Simulation summary

Formula & Case & Functional & Result \\
\hline
gaseous Pt(CO)3(SMe2)⁺ & doublet, cation of: tricarbonyl(dimethyl sulfide)platinum & ωB97X-D3(BJ) & highest Hirshfeld spin population on one carbonyl ligand 0.14; Hirshfeld spin population on the dimethyl sulfide ligand 0.15 \\
gaseous Cr(CO)4(NH3)⁻ & doublet, anion of: amminetetracarbonylchromium & ωB97X-D3(BJ) & highest Hirshfeld spin population on one carbonyl ligand 0.23; Hirshfeld spin population on the ammine ligand 0.04 \\